First-principles data

When C$_{4}$H$_{8}$Cl$_{2}$NpO$_{3}$ in #15 is calculated with r2SCAN+rVV10, the rms vibrational amplitude of neptunium along a single axis at T = 0 K is 0.036 Å, the rms vibrational amplitude of hydrogen along a single axis at T = 0 K is 0.149 Å, the rms vibrational amplitude of carbon along a single axis at T = 0 K is 0.078 Å, the rms vibrational amplitude of oxygen along a single axis at T = 0 K is 0.069 Å and the rms vibrational amplitude of chlorine along a single axis at T = 0 K is 0.067 Å.